r2SCAN on HSE06 geometries run on sapphire (Al2O3), nitrogen interstitial (N_i), charge 0, spin 1/2, about C1 symmetry, nucleus: Al with 5 O at 1.83 to 2.08 Å and 1 N at 1.92 Å, 1.92 Å from the atom with the most spin (remark: the isotropic part lacks core polarization) finished: ²⁷Al isotropic hyperfine coupling constant = -18.6 MHz, ²⁷Al anisotropic hyperfine constant b (A∥ = a + 2b) = 0.61 MHz